Crystal & Space group & Case & Theory & Theoretical band gap [eV] \\
\hline
SrAuSn$_2$ & Cmcm & (001) surface, 4.6 Å film & r2SCAN & 0.00 \\
WPtNi$_2$ & I$\bar{4}$m2 & (100) surface, 5.5 Å film & r2SCAN & 0.00 \\